{"compound": "amorphous InGaZnO4 (cooled at 3 K/ps)", "system": "O atom (bonded to 3 In and 1 Ga; 2.70 Å from the defect) at an O vacancy (charge +2; the missing O was bonded to 1 In, 1 Ga and 2 Zn; nearest metals Zn at 2.1 Å, In at 2.2 Å, Zn at 2.3 Å, Ga at 2.6 Å and Ga at 3.6 Å)", "method": "r2SCAN", "remark": "not checked against measurements; a learned potential made the glass; includes a lasting rearrangement of the glass; without the cell's charged background, about 0.2 eV higher per unit of positive charge; with the core hole its sign may differ", "initial-state chemical shift of the O 1s binding energy from its mean in the defect-free film [eV]": 1.18, "ΔE_B(O 1s, initial state) with respect to the same site in the defect-free cell [eV]": 0.33}